When the reaction O-H* + HfCl4 → O-HfCl3* + HCl at a full inhibitor layer of dichlorodimethylsilane (bound by SiMe2Cl2 + H* → SiC2H6Cl* + HCl; 3.3 per nm²), less one molecule per cell, on OH-terminated amorphous HfO₂ (6.7 OH nm⁻²) (supercell area 1.19 nm², p_gas = 10 Pa) is calculated with transition-state theory on HSE06-D3(BJ)//r2SCAN+rVV10 (remark: not checked against measurements; one patch of a glass that a learned potential made; with estimated vibrations), the log10 of the net rate per site in s⁻¹, ignoring competing reactions (150 °C) is -0.8, the log10 of the net rate per site in s⁻¹, ignoring competing reactions (250 °C) is 0.6 and the log10 of the net rate per site in s⁻¹, ignoring competing reactions (350 °C) is 0.4.
When the reaction C4H9S* → C4H9* + S* at a full inhibitor layer of butanethiol (bound by BuSH → C4H9S* + ½ H2; 5.6 per nm²) on clean (110) facet of Cu (cell footprint 1.08 nm²) is calculated with transition-state theory on rev-vdW-DF2//r2SCAN+rVV10 (remark: r2SCAN+rVV10 missed its lab check on layers' densities and losses; a surface atom is also pulled from its site; other bonds change too; the product can fall back, so it assumes a further step that takes 1 s; the products may lie far above their lowest places; with estimated vibrations), the log10 of the net rate per site in s⁻¹, ignoring competing reactions (150 °C) is -2.9, the log10 of the net rate per site in s⁻¹, ignoring competing reactions (250 °C) is -2.3, the log10 of the net rate per site in s⁻¹, ignoring competing reactions (350 °C) is -2.0 and the log10 of the net rate per site in s⁻¹, ignoring competing reactions (450 °C) is -1.7.
We ran transition-state theory on optB88-vdW//r2SCAN+rVV10 on the reaction Si(nPr)Cl3 → SiC3H7Cl2* + Cl* (Si(nPr)Cl3 = trichloro(propyl)silane) on clean TiN(100) surface (supercell area 1.16 nm², p_gas = 10 Pa) (remark: r2SCAN+rVV10 missed its lab check on sticking probabilities; its electronic state is in doubt) and found that its log10 of the net rate per site in s⁻¹, ignoring competing reactions (150 °C) is -0.8, its log10 of the net rate per site in s⁻¹, ignoring competing reactions (250 °C) is 2.1, its log10 of the net rate per site in s⁻¹, ignoring competing reactions (350 °C) is 3.2 and its log10 of the net rate per site in s⁻¹, ignoring competing reactions (450 °C) is 2.7.
When bis(ethylcyclopentadienyl)ruthenium adsorbed on a full inhibitor layer of (tert-butyl)(dimethylamino)dimethylsilane (bound by SiMe2(tBu)(NMe2) → SiC8H20N* + ½ H2; 1.9 per nm²) on clean (0001) facet of Ru (supercell area 1.57 nm², p_gas = 10 Pa) is calculated with transition-state theory on rev-vdW-DF2//r2SCAN+rVV10 (remark: not checked against measurements; with estimated vibrations), the log10 of the equilibrium fractional coverage by the intact molecule, ignoring reactions (250 °C) is -8.0.
When the reaction Mo(cht)(CO)3 → C10H7MoO3* + H* (by C-H scission; Mo(cht)(CO)3 = tricarbonyl(cycloheptatriene)molybdenum) at a full inhibitor layer of butanal (bound by butanal → C4H7O* + ½ H2; 4.0 per nm²), less one molecule per cell, on clean (110) facet of W (cell footprint 1.48 nm²) is calculated with rev-vdW-DF2//r2SCAN+rVV10 (remark: not checked against measurements; the inhibitors move aside, over an unknown barrier), the transition-state energy (relative to the separated reactants) is 0.19 eV, the activation barrier (from the adsorbed state) is 2.73 eV and the shift of the transition-state energy by the inhibitor (inhibited less uninhibited surface, each at its best site) is 5.44 eV.
We ran rev-vdW-DF2//r2SCAN+rVV10 on tricarbonyl(trimethylenemethane)ruthenium adsorbed on a full inhibitor layer of (dimethylamino)trimethylsilane (bound by SiMe3(NMe2) + H* → SiC3H9* + C2H7N; 2.5 per nm²) on α-cristobalite SiO₂(101) surface with a single-silanol density of 4.9 nm⁻² (cell footprint 1.63 nm²) (remark: not checked against measurements) and found that its molecular adsorption energy (negative if bound) is -0.40 eV.
We ran optB88-vdW//r2SCAN+rVV10 on the reaction Si-H* + Ru(EtCp)2 → Si-Ru(EtCp)* + EtCpH (Ru(EtCp)2 = bis(ethylcyclopentadienyl)ruthenium) on β-Si3N4(0001) with 6.0 Si-H and 6.0 NH per nm² (1.50 nm² cell) (remark: r2SCAN+rVV10 missed its lab check on barriers) and found that its activation barrier (from the adsorbed state) is 2.59 eV and its transition-state energy (relative to the separated reactants) is 1.66 eV.
When the reaction C5H13O2Si* + H* → C3H8 + C2H6O2Si* at a full inhibitor layer of trimethoxy(propyl)silane (bound by Si(nPr)(OMe)3 + H* → SiC5H13O2* + CH4O; 2.0 per nm²) on amorphous WO3 with 4.1 OH per nm² (a model of tungsten's native oxide) (1.46 nm² cell) is calculated with HSE06-D3(BJ)//r2SCAN+rVV10 (remark: r2SCAN+rVV10 missed its lab check on layers' densities and losses; a structure isn't fully relaxed; one patch of a glass that a learned potential made), the reaction energy (to the separated products) is 1.77 eV and the desorption energy of the gaseous product is 0.16 eV.